Calculated properties

Ba5LaPd4 in C2/m; DFT-r2SCAN; width of hyperbolic range: 0.00 eV; mean interband ε2 from 800 to 2500 nm: 22
La2NiPd3Al4 in P-4m2; DFT-r2SCAN; width of hyperbolic range: 0.00 eV; mean interband ε2 from 800 to 2500 nm: 39
Ba2Pd3AgGa4 in P-4m2; DFT-r2SCAN; width of hyperbolic range: 0.00 eV; mean interband ε2 from 800 to 2500 nm: 42
CaYPd2 in P4/mmm; DFT-r2SCAN; width of hyperbolic range: 0.00 eV; mean interband ε2 from 800 to 2500 nm: 23
SrCo2In9 in P6/mmm; DFT-r2SCAN; width of hyperbolic range: 0.00 eV; mean interband ε2 from 800 to 2500 nm: 40
Pt2AlSn in P21/m; DFT-r2SCAN; width of hyperbolic range: 0.00 eV; mean interband ε2 from 800 to 2500 nm: 27
Ti3TaS8 in R-3m; r²SCAN+rVV10; width of hyperbolic range: 0.14 eV; mean interband ε2 from 800 to 2500 nm: 5.5
Ba2Au5Ge2 in P4/mmm; DFT-r2SCAN; width of hyperbolic range: 0.00 eV; mean interband ε2 from 800 to 2500 nm: 15
SrAuZn11 in C2/m; DFT-r2SCAN; width of hyperbolic range: 0.00 eV; mean interband ε2 from 800 to 2500 nm: 55
Sc2Rh3Si in R-3m; DFT-r2SCAN; width of hyperbolic range: 0.00 eV; mean interband ε2 from 800 to 2500 nm: 36
YScIr in C2/m; DFT-r2SCAN; width of hyperbolic range: 0.00 eV; mean interband ε2 from 800 to 2500 nm: 28
TiNbPt2 in P4/mmm; DFT-r2SCAN; width of hyperbolic range: 0.00 eV; mean interband ε2 from 800 to 2500 nm: 30
La2Rh4CuSn3 in P-4m2; DFT-r2SCAN; width of hyperbolic range: 0.00 eV; mean interband ε2 from 800 to 2500 nm: 36
CaNi3As2 in C2/m; DFT-r2SCAN; width of hyperbolic range: 0.00 eV; mean interband ε2 from 800 to 2500 nm: 35
La3Ga2Si4 in C2/m; DFT-r2SCAN; width of hyperbolic range: 0.00 eV; mean interband ε2 from 800 to 2500 nm: 32
La2Pd3PtZn4 in P-4m2; DFT-r2SCAN; width of hyperbolic range: 0.00 eV; mean interband ε2 from 800 to 2500 nm: 43
HfTiAuIn in P4mm; DFT-r2SCAN; width of hyperbolic range: 0.00 eV; mean interband ε2 from 800 to 2500 nm: 35
BaIn2Sn3 in P6/mmm; DFT-r2SCAN; width of hyperbolic range: 0.00 eV; mean interband ε2 from 800 to 2500 nm: 48
TmCo4B in P6/mmm; DFT-r2SCAN; width of hyperbolic range: 0.00 eV; mean interband ε2 from 800 to 2500 nm: 48
Zr4NiPt in I422; DFT-r2SCAN; width of hyperbolic range: 0.00 eV; mean interband ε2 from 800 to 2500 nm: 61
CaRhPd2In4 in R-3m; DFT-r2SCAN; width of hyperbolic range: 0.00 eV; mean interband ε2 from 800 to 2500 nm: 29
Ag2ZnGa5 in C2/m; DFT-r2SCAN; width of hyperbolic range: 0.00 eV; mean interband ε2 from 800 to 2500 nm: 62
Au4Ga3Sb3 in P3m1; DFT-r2SCAN; width of hyperbolic range: 0.00 eV; mean interband ε2 from 800 to 2500 nm: 67
Sr2Au2Al in Fdd2; DFT-r2SCAN; width of hyperbolic range: 0.00 eV; mean interband ε2 from 800 to 2500 nm: 35